At the PET-OMat-S (machine-learned potential) level, CoRuWSi<sub>3</sub> [No. 25] shows a shear modulus (Hill average) of 61.72 GPa, a Young's modulus (Hill average) of 166.5 GPa, a Poisson's ratio (Hill average) of 0.349, a longitudinal speed of sound in a polycrystal of 5.774 km/s, a transverse speed of sound in a polycrystal of 2.780 km/s and an elastic Debye temperature of 378.7 K.
According to MACE-MPA-0 (machine-learned potential), GaNiSc<sub>2</sub> [No. 123] has a shear modulus (Hill average) of 41.97 GPa, a Young's modulus (Hill average) of 108.0 GPa, an elastic constant C11 of 130.8 GPa, an elastic constant C12 of 64.07 GPa, an elastic constant C13 of 64.19 GPa and an elastic constant C33 of 113.2 GPa.
At the PET-OMAD-S (machine-learned potential) level, CuAg [No. 123] shows a shear modulus (Hill average) of 41.60 GPa, a Young's modulus (Hill average) of 112.8 GPa, an elastic constant C11 of 196.1 GPa, an elastic constant C12 of 85.53 GPa, an elastic constant C13 of 119.3 GPa and an elastic constant C33 of 143.0 GPa.
According to SevenNet-l3i5 (machine-learned potential), IrAgCoCu [P3m1] has a shear modulus (Hill average) of 61.99 GPa, a Young's modulus (Hill average) of 166.3 GPa, an elastic constant C11 of 309.1 GPa, an elastic constant C12 of 174.8 GPa, an elastic constant C13 of 91.31 GPa and an elastic constant C33 of 265.8 GPa.
At the MACE-MPA-0 (machine-learned potential) level, RuMnSc<sub>10</sub> [No. 2] shows a shear modulus (Hill average) of 24.69 GPa, a Young's modulus (Hill average) of 63.70 GPa, a Poisson's ratio (Hill average) of 0.290, a longitudinal speed of sound in a polycrystal of 4.713 km/s, a transverse speed of sound in a polycrystal of 2.562 km/s and an elastic Debye temperature of 302.4 K.
According to SevenNet-l3i5 (machine-learned potential), Ca<sub>3</sub>BaS<sub>4</sub> [No. 123] has a shear modulus (Hill average) of 27.31 GPa, a Young's modulus (Hill average) of 69.00 GPa, an elastic constant C11 of 81.61 GPa, an elastic constant C12 of 39.05 GPa, an elastic constant C13 of 23.31 GPa and an elastic constant C33 of 103.2 GPa.
According to PET-OMat-S (machine-learned potential), Zn<sub>2</sub>Mn<sub>5</sub>Hf<sub>3</sub> [No. 38] has a shear modulus (Hill average) of 53.75 GPa, a Young's modulus (Hill average) of 139.2 GPa, a Poisson's ratio (Hill average) of 0.295, a longitudinal speed of sound in a polycrystal of 4.179 km/s, a transverse speed of sound in a polycrystal of 2.255 km/s and an elastic Debye temperature of 305.4 K.
According to PET-OMat-S (machine-learned potential), Ga<sub>2</sub>AgCuW<sub>4</sub> [No. 6] has a shear modulus (Hill average) of 49.72 GPa, a Young's modulus (Hill average) of 134.9 GPa, a Poisson's ratio (Hill average) of 0.356, a longitudinal speed of sound in a polycrystal of 4.039 km/s, a transverse speed of sound in a polycrystal of 1.908 km/s and an elastic Debye temperature of 254.2 K.
At the PET-OMat-S (machine-learned potential) level, PtTa<sub>2</sub>Si<sub>2</sub> [No. 71] shows a shear modulus (Hill average) of 80.57 GPa, a Young's modulus (Hill average) of 214.5 GPa, a Poisson's ratio (Hill average) of 0.331, a longitudinal speed of sound in a polycrystal of 4.909 km/s, a transverse speed of sound in a polycrystal of 2.468 km/s and an elastic Debye temperature of 331.2 K.
According to PET-OMat-S (machine-learned potential), Pd<sub>10</sub>VHf [No. 12] has a shear modulus (Hill average) of 66.25 GPa, a Young's modulus (Hill average) of 175.4 GPa, a Poisson's ratio (Hill average) of 0.324, a longitudinal speed of sound in a polycrystal of 4.678 km/s, a transverse speed of sound in a polycrystal of 2.389 km/s and an elastic Debye temperature of 320.1 K.
According to MACE-MPA-0 (machine-learned potential), AuAgMg<sub>2</sub>S<sub>4</sub> [No. 65] has a shear modulus (Hill average) of 20.59 GPa, a Young's modulus (Hill average) of 55.31 GPa, a Poisson's ratio (Hill average) of 0.343, a longitudinal speed of sound in a polycrystal of 4.245 km/s, a transverse speed of sound in a polycrystal of 2.074 km/s and an elastic Debye temperature of 251.9 K.
According to MACE-MPA-0 (machine-learned potential), ErNaO<sub>2</sub> [No. 141] has a shear modulus (Hill average) of 61.59 GPa, a Young's modulus (Hill average) of 152.9 GPa, an elastic constant C11 of 216.8 GPa, an elastic constant C12 of 90.52 GPa, an elastic constant C13 of 58.43 GPa and an elastic constant C33 of 107.3 GPa.